DFT results

Formula, Space group, Functional, Result
CrCo2Zn, P4/mmm, r2SCAN, "electrons per atom (filled shells, Cr 3d) 5.2; band centre from the Fermi level (filled shells, Cr 3d) -2.32 eV; electrons per atom (filled shells, Co 3d) 7.9; band centre from the Fermi level (filled shells, Co 3d) -2.30 eV; electrons per atom (filled shells, Zn 3d) 10; band centre from the Fermi level (filled shells, Zn 3d) -7.28 eV"
Sc3Ti4, P63/m, r2SCAN, "electrons per atom (filled shells, Sc 3d) 1.9; band centre from the Fermi level (filled shells, Sc 3d) -1.01 eV; electrons per atom (filled shells, Ti 3d) 2.9; band centre from the Fermi level (filled shells, Ti 3d) -0.94 eV"
Nb3WTe7Se, R3m, r²SCAN+rVV10, "electrons per atom (filled shells, Te 5p) 4.2; band centre from the Fermi level (filled shells, Te 5p) -2.86 eV; electrons per atom (filled shells, Se 4p) 4.3; band centre from the Fermi level (filled shells, Se 4p) -3.86 eV"
La2Pd3Ga5, Ibam, r2SCAN, "electrons per atom (filled shells, La 5d) 2.1; band centre from the Fermi level (filled shells, La 5d) -2.39 eV; electrons per atom (filled shells, La 4f) 0.2; band centre from the Fermi level (filled shells, La 4f) -1.75 eV; electrons per atom (filled shells, Pd 4d) 9.2; band centre from the Fermi level (filled shells, Pd 4d) -3.45 eV"
NaAcTc2O8, I-4, r2SCAN, "electrons per atom (filled shells, Ac 6d) 1.0; band centre from the valence band top (filled shells, Ac 6d) -5.61 eV; electrons per atom (filled shells, Ac 5f) 0.4; band centre from the valence band top (filled shells, Ac 5f) -4.90 eV; electrons per atom (filled shells, Tc 4d) 4.4; band centre from the valence band top (filled shells, Tc 4d) -6.43 eV"
AgAu2, Cmcm, r2SCAN, "electrons per atom (filled shells, Ag 4d) 9.9; band centre from the Fermi level (filled shells, Ag 4d) -4.61 eV; electrons per atom (filled shells, Au 5d) 9.8; band centre from the Fermi level (filled shells, Au 5d) -4.29 eV"
Eu2TeF2, I4/mmm, r2SCAN, "electrons per atom (filled shells, Eu 5d) 1.0; band centre from the valence band top (filled shells, Eu 5d) -5.66 eV; electrons per atom (filled shells, Eu 4f) 7.0; band centre from the valence band top (filled shells, Eu 4f) -0.14 eV; electrons per atom (filled shells, Te 5s) 1.6; band centre from the valence band top (filled shells, Te 5s) -11.64 eV"
YRhSi3, Cmmm, r2SCAN, "electrons per atom (filled shells, Y 4d) 2.1; band centre from the Fermi level (filled shells, Y 4d) -2.61 eV; electrons per atom (filled shells, Rh 4d) 8.4; band centre from the Fermi level (filled shells, Rh 4d) -3.46 eV; electrons per atom (filled shells, Si 3p) 2.8; band centre from the Fermi level (filled shells, Si 3p) -3.59 eV"
CmIr2, Fd-3m, r2SCAN, "electrons per atom (filled shells, Cm 6d) 2.3; band centre from the Fermi level (filled shells, Cm 6d) -3.19 eV; electrons per atom (filled shells, Cm 5f) 7.1; band centre from the Fermi level (filled shells, Cm 5f) -3.14 eV; electrons per atom (filled shells, Ir 5d) 7.9; band centre from the Fermi level (filled shells, Ir 5d) -2.93 eV"
Ca3Mg7Sn4, C2/m, r2SCAN, "electrons per atom (filled shells, Sn 5s) 1.7; band centre from the Fermi level (filled shells, Sn 5s) -7.51 eV; electrons per atom (filled shells, Sn 5p) 4.5; band centre from the Fermi level (filled shells, Sn 5p) -2.19 eV"
Hf3Zr2Ni2, C2/m, r2SCAN, "electrons per atom (filled shells, Hf 5d) 3.1; band centre from the Fermi level (filled shells, Hf 5d) -2.01 eV; electrons per atom (filled shells, Zr 4d) 3.1; band centre from the Fermi level (filled shells, Zr 4d) -1.57 eV; electrons per atom (filled shells, Ni 3d) 8.8; band centre from the Fermi level (filled shells, Ni 3d) -2.67 eV"
Au2SiSb, R-3m, r2SCAN, "electrons per atom (filled shells, Sb 5p) 3.3; band centre from the Fermi level (filled shells, Sb 5p) -3.48 eV"
YAg3Sc2Se6, C2/m, r2SCAN, "electrons per atom (filled shells, Ag 4d) 9.9; band centre from the valence band top (filled shells, Ag 4d) -3.21 eV; electrons per atom (filled shells, Y 4d) 1.8; electrons per atom (filled shells, Sc 3d) 1.6; electrons per atom (filled shells, Se 4p) 4.8; band centre from the valence band top (filled shells, Se 4p) -2.66 eV"
Sc3Ag, Immm, r2SCAN, "electrons per atom (filled shells, Sc 3d) 1.9; band centre from the Fermi level (filled shells, Sc 3d) -0.97 eV; electrons per atom (filled shells, Ag 4d) 9.7; band centre from the Fermi level (filled shells, Ag 4d) -5.33 eV"
CsMgCrCl6, P312, r²SCAN+U+rVV10, "electrons per atom (filled shells, Cs 5p) 6.0; band centre from the valence band top (filled shells, Cs 5p) -6.25 eV; electrons per atom (filled shells, Cr 3d) 4.4; band centre from the valence band top (filled shells, Cr 3d) -1.90 eV; electrons per atom (filled shells, Cl 3p) 5.6; band centre from the valence band top (filled shells, Cl 3p) -1.68 eV"
Ta4MoMn, P4/mmm, r2SCAN, "electrons per atom (filled shells, Ta 5d) 4.0; band centre from the Fermi level (filled shells, Ta 5d) -2.13 eV; electrons per atom (filled shells, Mo 4d) 5.4; band centre from the Fermi level (filled shells, Mo 4d) -2.02 eV; electrons per atom (filled shells, Mn 3d) 5.9; band centre from the Fermi level (filled shells, Mn 3d) -1.65 eV"